{"formula": "Cu1 Ga1 La2 Se5", "sg": "Cmc2₁", "case": "Mg dopant on a La site (MgLa), site 4a at 0 0.12 0, in the growth that favours it most", "xc": "r2SCAN+rVV10 with HSE06 band edges", "defect formation energy at mid-gap [eV]": 1.34}
{"formula": "Al3 Co1 Mn2", "sg": "P4/mmm", "case": "(001)-oriented surface, Al termination above Co and, on the other side, Mn termination above Al and Mn", "xc": "DFT-r2SCAN", "average surface formation energy [J m⁻²]": 1.95, "mean surface stress (f_xx + f_yy)/2 (tension positive) [N/m]": -1.2}
{"formula": "Ga1 Mg2 N4 Sb1", "sg": "Pmn2₁", "case": "Si dopant on a Ga site (SiGa)", "xc": "DD-RSH-CAM", "(1+/0) defect level above the top of the valence band [eV]": 3.19, "(1+/0) defect level below the bottom of the conduction band [eV]": 0.03}
{"formula": "TaGe2", "sg": "P6222", "case": "(11-21) surface, ending in TaGe2 over TaGe2 and TaGe2", "xc": "DFT-r2SCAN", "vacuum work function [eV]": 4.37}
{"formula": "Ca2 F1 N1", "sg": "Fd-3m", "case": "Ca vacancy (VCa)", "xc": "r2SCAN with HSE06 band edges", "emission linewidth at room temperature for electron capture by the -1 charge state [eV]": 0.48}
{"formula": "S6 Ti2 V1", "sg": "P-1", "xc": "DFT-HSE06", "calculated monolayer band gap [eV]": 0.58}
{"formula": "CaV₀.₃₇₅Zr₀.₆₂₅O₃", "sg": "Pnma", "case": "random solid solution", "xc": "DFT-HSE06", "calculated bandgap energy [eV]": 2.77}
{"formula": "Ge1 Si1 Ti1", "sg": "C2/c", "case": "dilute limit of Nb doping", "xc": "DFT-r2SCAN", "remark": "it replaces Ti", "enthalpy of dissolution per solute atom at saturation [eV]": -0.15, "ΔV on adding the solute [Å³ per solute atom]": 1.4}
{"formula": "La2Cu2GeSi", "sg": "P-6m2", "case": "(10-12) surface, ending in CuGe over 2 La and, on the other side, ending in CuSi over 2 La", "xc": "DFT-r2SCAN", "average surface formation energy [J m⁻²]": 1.07, "mean surface stress (f_xx + f_yy)/2 (tension positive) [N/m]": 0.7}
{"formula": "Bi2 Br1 Nd1 O4", "sg": "P4/mmm", "case": "Mn dopant on a Nd site (MnNd)", "xc": "r2SCAN with HSE06 band edges", "remark": "further charges may be stable", "number of unpaired electrons outside 4f shells in charge state +3": 1, "number of unpaired electrons outside 4f shells in charge state 0": 4}
{"formula": "BaMg2Se3", "sg": "Immm", "case": "(010) surface, ending in BaMg2Se3 over BaMg2Se3", "xc": "r2SCAN+rVV10", "position of filled surface states above the valence band edge [eV]": 0.19, "azimuthally averaged tensile surface stress [N/m]": 1.0}
{"formula": "F3 O1 V1", "sg": "P2₁/c", "case": "H interstitial (Hᵢ)", "xc": "r2SCAN+rVV10 with HSE06 band edges", "(1+/0) defect level above the top of the valence band [eV]": 3.62, "(1+/0) defect level below the bottom of the conduction band [eV]": 1.78}
{"formula": "Mo3 Nb1 W4", "sg": "Pmmm", "case": "(001)-oriented surface, WMo termination above WMo and WMo", "xc": "DFT-r2SCAN", "vacuum work function [eV]": 4.67}
{"formula": "ZrTe5", "sg": "Cmcm", "case": "(041) surface, ending in Te (out of 3 Te) over Te, Zr, Te, 3 Te, 2 Te (out of 3 Te) and Te", "xc": "r2SCAN+rVV10", "shift of the outer Te atoms toward the vacuum, relative to the slab midplane [Å]": 0.08}
{"formula": "La0.2Ca0.8Mg2Ni9", "sg": "R-3m", "case": "random alloy", "xc": "DFT-r2SCAN", "mean atomic volume [Å3/atom]": 13.1}
{"formula": "Al1 Au1 Se2", "sg": "Ibam", "case": "H interstitial (Hᵢ), in the growth that favours it most", "xc": "r2SCAN+rVV10 with HSE06 band edges", "remark": "further charges may be stable", "defect formation energy at mid-gap [eV]": 1.74}
{"formula": "M-YTaO4", "sg": "C2/c", "case": "neutral Ta vacancy, Ta-rich", "xc": "DFT-r2SCAN", "unrelaxed defect formation energy [eV]": 19.15, "total moment difference (final − initial) [Bohr magnetons]": 1}
{"formula": "Sb2 Sc1 Y3", "sg": "Ibam", "case": "neutral Sb vacancy (VSb), Sb-rich", "xc": "r2SCAN+rVV10", "defect formation energy [eV]": 4.68}
{"formula": "NaCaAsO4", "sg": "Pnma", "case": "(110) surface, ending in 2 O over AsO, from the bulk band edges", "xc": "DFT-r2SCAN", "conduction band minimum below the vacuum level [eV]": 3.00}
{"formula": "Cl2 I4 In2 U1", "sg": "C2/m", "xc": "r2SCAN+rVV10", "mean atomic volume [Å3/atom]": 37.6}
{"formula": "Ag2 Cr2 Ni1 S6", "sg": "C2/m", "case": "(100)-oriented surface, S termination above 2 S, from the bulk band edges", "xc": "DFT-HSE06", "ionization potential (IP) [eV]": 6.36}
{"formula": "Cu2 Hg1 S1 Si1 Te3", "sg": "Cm", "case": "Si vacancy (VSi)", "xc": "r2SCAN+rVV10 with HSE06 band edges", "(2+/0) defect level above the top of the valence band [eV]": 0.04, "(2+/0) defect level below the bottom of the conduction band [eV]": 0.75}
{"formula": "CdI2-type ZrSe₂", "case": "Zr interstitial (Zrᵢ)", "xc": "DFT-HSE06", "remark": "further charges may be stable", "(4+/3+) defect level above the top of the valence band [eV]": 0.82, "(4+/3+) defect level below the bottom of the conduction band [eV]": 0.14, "(3+/2+) defect level above the top of the valence band [eV]": 0.89, "(3+/2+) defect level below the bottom of the conduction band [eV]": 0.08, "(2+/1+) defect level above the top of the valence band [eV]": 0.93, "(2+/1+) defect level below the bottom of the conduction band [eV]": 0.04}
{"formula": "Ga1 La3 O1 S5", "sg": "Pnma", "case": "(001)-oriented surface, GaS termination above S and La", "xc": "DFT-r2SCAN", "azimuthally averaged tensile surface stress [N/m]": 0.3}